When substitutional C on the O site in rutile SnO2 [P4_2/mnm] (charge +3, spin 1/2, about C1 symmetry, nucleus: Sn with 5 O at 2.00 to 2.04 Å, 2.81 Å from the atom with the most spin) is calculated with HSE06 (remark: this charge is never the stable one; a lower, rearranged state exists; the isotropic part lacks core polarization), the a_iso(¹¹⁹Sn) is -332 MHz and the anisotropic part (A∥ − a)/2 of the ¹¹⁹Sn hyperfine interaction is -36.7 MHz.

When Cl out-diffusion at the Al-terminated (110) face of γ-TiAl (indices of the four-atom cell, 1.5 Cl atoms/nm², from its most stable site up to 2.15 Å deep to that on the surface) is calculated with BEEF-vdW + harmonic transition-state theory on rescaled rev-vdW-DF2 geometries and vibrations (remark: not checked against measurements; metastable, as a structure with a displaced host atom lies lower; the saddle leads to a state with a displaced host atom), the base-10 logarithm of the rate constant in s⁻¹ at 200 °C is 11.8, the base-10 logarithm of the rate constant in s⁻¹ at 300 °C is 12.1 and the base-10 logarithm of the rate constant in s⁻¹ at 400 °C is 12.3.

When an O atom (bonded to 1 In and 2 Zn; 3.35 Å from the defect) at an O vacancy holding two H (charge +2; as one H on metal and a hydroxyl; the missing O was bonded to 4 In; nearest metals In at 1.9 Å, In at 2.4 Å, In at 2.5 Å, In at 2.9 Å and Zn at 3.5 Å) in amorphous ternary oxide containing indium and zinc in a mole ratio of 2 to 1 is calculated with HSE06 on r2SCAN geometries (remark: such values missed their lab check; a learned potential made the glass), the ¹⁷O QCC (C_Q) is -1.99 MHz.

We ran r²SCAN on polar orthorhombic (Pca21) ZrO2 with Ca on 6.25% of the cation sites and compensating vacancies on 3.12% of the O sites ((111) film at 0% biaxial strain, one quasi-random Zr30Ca2O62 cell) (remark: not checked against measurements; the polar phase is strongly distorted) and found that its average clamped static dielectric constant is 32.5, its clamped out-of-plane dielectric constant of the film (static) is 33.9, its average high-frequency dielectric constant ε∞ is 4.90, its long-axis (a) static dielectric constant, strain-clamped is 23.7, its ε22(0), electronic plus ionic, at fixed strain is 31.5 and its κ along the polar axis c (static, fixed strain) is 42.2.

We ran rev-vdW-DF2//r2SCAN+rVV10 on the reaction CoCp(CO)2 → Co(C5H5)(CO)* + CO* (dissociative adsorption) on uncovered Ti(0001) surface (A = 1.19 nm² per surface cell) (remark: r2SCAN+rVV10 missed its lab check on barriers; its electronic state is in doubt; may bind too weakly, as it quenches the slab's magnetism in r2SCAN+rVV10; r2SCAN+rVV10's magnetism here may be an artefact) and found that its ΔE‡ (from the adsorbed state) is 0.72 eV.

When the band of the Si-Si stretch of SiH3 bonded to Si (mixed with the motion of the slab's own bonds; one mode per cell) at the reacting site after the step SiH3Cl(g) → SiH3* + Cl* (at the two atoms of one dimer (bare Si and bare Si)) on otherwise H-terminated Si(001)-2×1 (in-plane cell area of 2.4 nm²) is calculated with r2SCAN+rVV10 (remark: the product may have lower forms), the ω_harm is 474 cm-1 and the harmonic wavenumber after deuteration (H → D) is 464 cm-1.

We ran optB88-vdW//rev-vdW-DF2 on the reaction HCOOH* → CHOH* + O* on Ru(0001) precovered with 1.9 (Cp) per nm² (1.59 nm² cell) (remark: the same calculation in rev-vdW-DF2 missed its lab check on clean surfaces' barriers; any barrier to entering the layer is left out) and found that its TS energy vs. gas-phase reactant is -0.05 eV.

We ran LDA on perovskite LaLuO3 ((111) film at 0% biaxial strain, space group Pnma, pseudocubic axes a ≤ b ≤ c) (remark: the same calculation in r2SCAN+rVV10 missed its lab check; r2SCAN+rVV10 missed a lab check of how strain shifts anatase's soft mode) and found that its soft-mode wavenumber along a is 130 cm-1, its frequency of the b-polarised soft phonon is 130 cm-1, its ω_soft (E ∥ c) is 89 cm-1, its ratio of the soft-mode dielectric strength to the ionic permittivity along a is 0.21, its soft-mode fraction of the ionic dielectric constant along b is 0.21 and its Δε_soft/ε_ion along c is 0.46.

We ran BEEF-vdW on rev-vdW-DF2 geometries on an ordered monolayer of the alcohol C18H38O (R-OH → RO* + ½ H2, R = octadecyl) on pristine (111) facet of Rh (molecular coverage 4.02 nm⁻², 1 per periodic cell) (remark: not checked against measurements) and found that its reaction energy per molecule relative to the uncoated surface and gas-phase molecules (negative = favorable) is -1.25 eV and its work function of the bare surface is 5.35 eV.

We ran HSE06-D3(BJ)//r2SCAN+rVV10 on the reaction O-H* + O-PCl2* → (O)2PCl* + HCl (later ligand exchange; following O-H* + PCl3 → O-PCl2* + HCl; the grafted P is bonded to one O of the surface) on amorphous SiO2 with 4.1 OH per nm² (1.45 nm² cell) (remark: not checked against measurements; one patch of a glass that a learned potential made) and found that its ΔE to the non-interacting products (reaction energy) is 0.37 eV, its reaction energy to the separated products at the best site found is 0.36 eV, its reaction energy, final state = products on the surface before desorption is 0.01 eV and its energy required to desorb the gaseous product is 0.36 eV.

We ran ωB97M-V/SMD//B3LYP-D4 on the first transition state in the aqueous cleavage of the Si-N bond of SiCl(OH)2-NHSiH3 (a cluster model of nitride with leftover Cl) by water (helped by NH3) (3 further explicit waters, etchant at 1 mol/L, associative path; at this point: Si-O forms and 2 H transfers) and found that its Wiberg index of the scissile Si–N bond to the leaving group is 0.78, its IAO net charge q(Si) of the central atom is 1.72 e, its net atomic charge of the leaving N from IAO population analysis is -1.18 e and its Wiberg bond index of the forming Si–O bond is 0.40.

When an ordered monolayer of the phosphonic acid C10H6F17O3P (R-PO(OH)2 → RPO3* + H2, R = 1H,1H,2H,2H-perfluorodecyl) on pristine (0001) facet of Co (molecular coverage 3.17 nm⁻², 1 per periodic cell) is calculated with BEEF-vdW on rev-vdW-DF2 geometries (remark: not checked against measurements; uncertain by about 0.2 μB), the change in the ferromagnetic slab's spin magnetic moment on monolayer formation is 0.4 μB per molecule.

We ran r²SCAN on substitutional Au on the Al site in wurtzite AlN [P6_3mc] (uncharged, 2 unpaired e⁻) (remark: rough, as its electronic state depends on the k-points) and found that its Au–N interatomic distance (2 closest N neighbours) is 2.12 Å, its k_stretch(Au–N) for the 2 nearest N atoms is 7.6 eV/Å², its distance from Au to each of its 3rd to 4th closest N neighbors is 2.19 Å and its Au–N stretching force constant for the 3rd to 4th nearest N atoms is 4.5 eV/Å².

We ran TASK on substitutional Zn on an Al site near the amorphous Al2O3/amorphous InGaZnO4 interface (d = 0.9 Å from interface 1 into a-Al2O3, local coordination 4 × O) (remark: one site in one model; one charge is only metastable; the glass itself may hold the carrier; includes a wider rearrangement of the stack; not converged with the cell's size; the same calculation in HSE06 missed its lab check) and found that its 0/-1 CTL referenced to the VBM of amorphous InGaZnO4 is 0.16 eV.

When substitutional Sn on the In site neighboring substitutional W on the In site in ZnGaInO4 [P2/m] (ordered cations, on the In site with 6 O neighbours (mean 2.19 Å) and the In site with 6 O neighbours (mean 2.19 Å), spin 1 μB at q = +3 and 2 μB at q = +2, metastable configuration at q = +3) is calculated with HISS + one-dimensional multiphonon theory with HSE06 coupling (remark: the pair isn't bound at some charges; from an extrapolated curve; such values missed their lab check badly, and real capture can be far faster), the σn (direct multiphonon, 300 K, q = +3) is 3.4e-14 cm².

When Pd in an interstitial position in hexagonal GeO2 is calculated with r2SCAN with HSE06 band edges (remark: a lower state may be missing; less sure for a partly filled d or f shell; an unsure finite-size correction; the host's gap may be too narrow), the (3+/2+) level relative to the valence band maximum is 1.07 eV, the (3+/2+) level's depth below the conduction band minimum is 4.41 eV, the (2+/+) level relative to the valence band maximum is 1.74 eV and the (2+/+) level's depth below the conduction band minimum is 3.74 eV.

When S on O's site in alpha-Al2O3 [R-3c] (charge +4, S relaxed off the site, like an interstitial beside a vacancy, no free-carrier scattering, averaged over directions) is calculated with HSE06 (partly with r2SCAN force constants) + T-matrix and Boltzmann transport (remark: the same calculation in r2SCAN missed its lab check on dopants that give free carriers; the defect's scattering is probably a little low), the critical defect density nc for a 10% loss of lattice thermal conductivity (LTC) at 300 K is 1.4e+19 cm⁻³ and the critical defect density nc for a 50% loss of lattice thermal conductivity (LTC) at 300 K is 1.9e+20 cm⁻³.

We ran HSE06-D3(BJ)//r2SCAN+rVV10 on the etch step (*Si)GeF3 + HF(g) → *SiH + GeF4(g) (HF breaking the last Ge-Si back bond; once the site has reacted with 2 F2) on fluorine-passivated Si0.5Ge0.5(100)-2×1 surface with a single F bonded to every dimer atom (at the Ge that starts bonded to F at 1.70, F at 1.76, F at 1.76, F at 2.27 and Si at 2.37 Å, whose 2.37 Å bond breaks, 1.22 nm² cell) (remark: not checked against measurements; may include the relief of strain in an etched pit; one random arrangement of the alloy; other bonds change too) and found that its reaction energy from separated reactants to separated products is 0.19 eV, its reaction energy before product desorption (relative to isolated reactants) is -0.26 eV and its E_des of the gaseous product is 0.44 eV.

We ran r2SCAN on HSE06 geometries on substitutional As on the N site neighboring substitutional Li on the Ga site in hexagonal GaN (charge +1, spin 1/2, about C1 symmetry, nucleus: As with 1 N at 2.01 Å, 1 Li at 2.32 Å and 2 Ga at 2.41 to 2.46 Å, part of the defect and with the most spin) (remark: a lower, rearranged state exists) and found that its eQV_zz/h at the ⁷⁵As nucleus is -230 MHz and its atomic spin population (Voronoi partitioning) is 0.372 electrons.

We ran LAK on r2SCAN geometries on an O atom (bonded to 1 In and 2 Ga; 2.15 Å from the defect) at interstitial H (charge +1; as a hydroxyl; nearest metals In at 2.5 Å, In at 2.5 Å, In at 2.6 Å, In at 3.1 Å and Ga at 3.3 Å) in amorphous indium gallium zinc oxide with an atomic ratio of In:Ga:Zn = 3:2:1 (remark: such values missed their lab check; a learned potential made the glass; the sign means little, as η is near 1) and found that its ¹⁷O QCC (C_Q) is 4.33 MHz.

When Sn on P's site in zinc-blende GaP [F-43m] (in its lowest form at each charge) is calculated with DD-r2SCAN (remark: the spin is unsure; not checked against measurements), the trace of the relaxation volume tensor for q = +1, EF at the VBM is 16.4 Å³, the relaxation volume (charge state +1, electron reservoir at the CBM) is 13.5 Å³, the biaxial strain coefficient of the formation energy ((001) plane, tensile strain positive) in charge state +1, Fermi energy at the valence-band maximum is -106 meV/%, the rate of change of the formation energy with uniaxial-stress tensile strain along [110], q = +1, Fermi energy at the valence band edge, lowest value over orientations is -76 meV/% and the max ∂E_form/∂ε for [110] uniaxial stress, tension positive, maximum taken over orientations, charge state q = +1, εF = VBM is -28 meV/%.

We ran r2SCAN ΔSCF on r2SCAN+rVV10 geometries on a surface Ti atom (bonded to 5 N, and to N of the adsorbate; 0.1 Å below the adsorbate-free surface's top heavy atom; one of 2 alike) beside the adsorbed product of the step Zr(NEtMe)4 → Zr(NEtMe)3* + NEtMe* on bare TiN(100) (coverage 0.86 per nm²) (remark: its lab check passed, but had no case like this; its calibration, in a metal, may not carry over; the product may have lower forms) and found that its Ti 2p3/2 core-level binding energy (CLBE, Fermi-level reference, aligned to one measured peak) is 454.68 eV.

We ran GGA-PBEsol on perovskite BaZrO3 with 1 C for Zr in 8 formula units (stress-free, space group Cm, pseudocubic axes a ≤ b ≤ c) (remark: the same calculation in r2SCAN+rVV10 missed its lab check; the cell is polar, so this may be a frozen ferroelectric's response) and found that its soft-mode wavenumber along a is 113 cm-1, its frequency of the b-polarised soft phonon is 115 cm-1, its ω_soft (E ∥ c) is 115 cm-1, its ratio of the soft-mode dielectric strength to the ionic permittivity along a is 0.21, its soft-mode fraction of the ionic dielectric constant along b is 0.10 and its Δε_soft/ε_ion along c is 0.10.

When a random distribution of P on the Al sublattice of ScAl3 [Pm-3m] (12.0 defects per 100 lattice sites, i.e. 16% of the Al sublattice) is calculated with GGA-PBEsol, the root mean square deviation (RMSD) of atomic positions from the lattice sites is 0.18 Å and the maximum principal strain of any cell against the equal-volume ideal crystal, uncertainty up to 2 percentage points is 1.7 %.

We ran HSE06 on a Ge vacancy near the interface of Al2O3 on Ge(001) (4.7 Å into the Ge from interface 1, the upper (001) face of Ge against Al2O3, at a site bonded to 4 Ge) (remark: one site in one model; this method missed its lab check) and found that its a_iso (73Ge, atom with the most spin, q = -3) is -108.6 MHz.

When the aq. reaction producing SiF3(OH) + Si2H6 from SiF3(SiH2SiH3) + H2O (un-ionized molecules at 1 M in pure water, without explicit solvation) is calculated with ωB97M-V/SMD//B3LYP-D4 (remark: checked against only a few measurements), the ΔG of reaction (25 °C) is -117.0 kJ mol⁻¹ and the ΔrE (electronic) is -97.8 kJ mol⁻¹.

We ran r²SCAN on an O atom (bonded to 1 In and 3 Zn; 3.43 Å from the defect) at an O vacancy (charge 0; the missing O was bonded to 1 In and 2 Zn; nearest metals In at 1.2 Å, Zn at 1.8 Å, Zn at 1.8 Å, In at 3.4 Å and Zn at 3.5 Å) in amorphous In-Zn oxide (In:Zn = 1:1) (remark: such values missed their lab check; a learned potential made the glass) and found that its ¹⁷O QCC (C_Q) is -2.09 MHz and its EFG asymmetry parameter η is 0.68.

When the aqueous cleavage of the W-O bond of WO2(OH)-OWO2OH (a cluster model of WO3) by H2O2 (keeping its O-O bond) (3 further explicit waters, etchant at 1 mol/L, a path on which the metal first binds the new group) is calculated with ωB97M-V/SMD//B3LYP-D4 (remark: this method missed its lab check; includes the metal's uptake of water; the metal may hold too few waters; forms with a further bridge, which can be much lower, were left out), the electronic energy ΔE of the first TS (formation of the tungsten-oxygen bond) with the isolated reactants as zero is -97.9 kJ mol⁻¹, the electronic energy ΔE of intermediate 1 (bond unbroken, new ligand other than H₂O on the metal centre) with respect to the free reactants is -114.9 kJ mol⁻¹, the electronic energy of TS2 (H transfer) relative to the separated reactants is -85.4 kJ mol⁻¹, the electronic energy of the second reaction intermediate referenced to the free reactants (before bond cleavage, metal bearing a new non-water ligand) is -108.6 kJ mol⁻¹ and the relative electronic energy of TS3 (W–O scission with H transfer, separated reactants = 0) is -78.2 kJ mol⁻¹.

When the gas-phase ligand exchange Ir(EtCp)(cod) + AlCl3 → Ir(cod)Cl + Al(EtCp)Cl2 (cod: 1,5-cyclooctadiene) is calculated with r2SCAN-D4 on a saddle from the learned potential OrbMol-v2 (remark: not checked against measurements; DFT didn't confirm this saddle), the relative electronic energy of the singlet TS for step 1 of 2 (separated reactants taken as zero) is 0.8 kJ mol⁻¹.

When a Cl atom (bonded to Hf, and to 2 Zn of the surface) of intact adsorbed HfCl4 on fluorinated wurtzite-phase ZnO(10-10) carrying 11.9 F/nm² (areal coverage of 0.75 per square nanometer) is calculated with PBEsol ΔSCF on r2SCAN+rVV10 geometries (remark: its lab check passed, but had no case like this; the surface is metastable, as it has a lower form; at best metastable, as a reacted form is lower; a bond of the surface opens), the Cl 2p3/2 BE (vs. E_vac of the adsorbate-free surface, one-point calibration to experiment) is 205.90 eV.

When a shorted FeCAP made of (001)-oriented Pca21 Hf0.5Zr0.5O2 and (111)-oriented, titanium-terminated TiN electrodes (8 cation planes thick, ordered alloy, rock-salt TiN strained to fit the film, single domain, polarization counted from cubic fluorite, with Sn in place of all the outermost cations at its top interface, at the bottom electrode) is calculated with PBEsol on r2SCAN+rVV10 geometries (remark: the same calculation in r2SCAN+rVV10 missed its lab check; an interface reacted; includes any change in the interface's bonding), the Φn(P away from electrode) − Φn(P toward electrode) is 0.32 eV.

When a C atom (bonded to 2 H, N and C) of intact adsorbed BuNH2 on pristine tungsten (110) substrate (areal coverage of 0.88 per square nanometer) is calculated with r2SCAN+rVV10, the interatomic distance between bonded C and H atoms is 1.10 Å, the interatomic distance between bonded C and N atoms is 1.49 Å, the carbon–carbon bond length is 1.51 Å and the height h above the top non-H atom of the adsorbate-free slab is 3.2 Å.